Computed values

We ran Boltzmann equation in PET-MAD, on a structure that the potential relaxed and DFT didn't on tetragonal BaHfN2 [P4/nmm] (temperature: 300) and found that its proportion of lattice thermal conductivity due to interband phonon tunnelling at 300 K (Boltzmann transport, machine-learned interatomic potential) is 2 %, its MLIP-BTE ratio of four-phonon to total scattering for heat-conducting modes at T = 300 K is 15 % and its MFP below which phonons contribute 50% of κ_lat at 300 K (ML potential, BTE) is 19.5 nm.
When cubic NbC is calculated with r²SCAN, the net magnetization is 0.0 μB/atom.
We ran r²SCAN on trigonal CaMnZnAs2 [P3m1] and found that its maximum atomic magnetic moment μ_max is 4.06 Bohr magnetons, its μ0M is 0.00 T and its ferromagnetic stabilization energy relative to the lowest competing magnetic order is -148 meV per magnetic atom.
When RbGeBr3 [Pna21] is calculated with r2SCAN+rVV10, the density ρ is 3.90 g cm⁻³, the signed distance to the hull of all other phases (positive above) is -5 meV per atom and the E_coh per atom is 3.05 eV atom⁻¹.
We ran r²SCAN on trigonal LiYTe2 [P-3m1] and found that its density ρ is 5.05 g cm⁻³, its signed distance to the hull of all other phases (positive above) is -28 meV per atom and its E_coh per atom is 4.10 eV atom⁻¹.
We ran r²SCAN on trigonal KLiZn2Bi2 [P-3m1] and found that its net magnetization is 0.0 μB/atom.
We ran r2SCAN+rVV10 on monoclinic Tl2Au2ThTe4 [C2/m] and found that its net magnetization is 0.0 μB/atom.
When L10 PdCd is calculated with r²SCAN, the r2SCAN electron-phonon resistivity at 300 K in the lowest-resistivity direction is 2.22 micro-ohm cm, the ρ_max/ρ_min over crystal directions in r2SCAN is 1.94, the r2SCAN electron-phonon resistivity at 77 K in the Ziman approximation is 0.65 micro-ohm cm, the phonon-limited temperature coefficient of resistivity α (r2SCAN, 300 K) is 0.35 % per K, the τ_Drude (300 K, r2SCAN) is 28.9 fs and the plasma energy ħω_p (r2SCAN) is 7.17 eV.
We ran PBEsol on tetragonal ordered Mg0.5Zn0.5Pt [I4/mmm] and found that its electrical resistivity of a square nanowire 8 nm wide at 300 K is 10.8 micro-ohm cm.
As measured, CdCl2 (R-3m) has a density of 4.047 g/cm³ (298 K, specific gravity). When rhombohedral CdCl2 [R-3m] is calculated with r2SCAN+D4, the density ρ is 4.04 g cm⁻³ and the signed distance to the hull of all other phases (positive above) is -135 meV per atom.
When cubic K2NaInF6 [Fm-3m] is calculated with r2SCAN+rVV10, the formation enthalpy is -3.0 eV atom⁻¹.
We ran r2SCAN+U on hexagonal NaCo2AuO4 [P-6m2] and found that its mean sound velocity (Debye average) is 3.52 km/s, its maximum sound velocity over all directions is 6.52 km/s, its minimum sound velocity over all directions is 2.43 km/s, its acoustic impedance Z (polycrystal) is 49.0 MRayl and its amorphous limit of the lattice thermal conductivity at 300 K from the Cahill model is 1.23 W/m·K.
We ran r²SCAN on tetragonal NaBCl4 [I-42m] and found that its net magnetization is 0.0 μB/atom.
We ran r²SCAN on trigonal BaHfWO6 [P312] and found that its volume is 16 Å³ per atom.
When orthorhombic ErSc3O6 [Pcca] is calculated with PBEsol, the density ρ is 5.37 g cm⁻³.
We ran r2SCAN+rVV10 on monoclinic Pb2OS [P21/m] and found that its formation enthalpy is -0.9 eV atom⁻¹.
When trigonal Rb2Ge2Si2O7 [P-3m1] is calculated with r2SCAN+rVV10, the net magnetization is 0.0 μB/atom.
We ran r2SCAN+rVV10 on hexagonal ZrCoSn [P-62m] and found that its density ρ is 8.52 g cm⁻³, its signed distance to the hull of all other phases (positive above) is 21 meV per atom, its E_coh per atom is 5.29 eV atom⁻¹ and its D(EF) is 0.22 per eV per atom.
We ran HSE06 on rhombohedral SrB2H6 [R3m] and found that its calculated bandgap is 5.6 eV.
We ran r²SCAN on tetragonal CaPd2P2 [I4/mmm] and found that its lowest principal resistivity ρ_min at 300 K (phonon scattering only) is 11.78 micro-ohm cm.
We ran LDA on cubic Ba2CdH6 [Fm-3m] and found that its formation enthalpy is -0.5 eV atom⁻¹.
In the lab, MgCl2 (R-3m) shows a band gap of 9.2 eV. We ran HSE06 on CdCl2-type MgCl2 and found that its calculated min. direct gap is 6.97 eV.
We ran r²SCAN on cubic IrSbTe [P213] and found that its m*_DOS,e is 0.89 m0, its electron effective mass along the lightest direction (r2SCAN) is 0.93 m0, its largest principal electron effective mass (r²SCAN) is 0.93 m0, its energy separation to the next conduction band at the CBM is 0.38 eV, its hole DOS mass is 1.87 m0 and its lowest hole effective mass in any crystal direction is 0.33 m0.
When tetragonal RbCuTe2 [P4/nmm] is calculated with r2SCAN+rVV10, the volume is 31 Å³ per atom.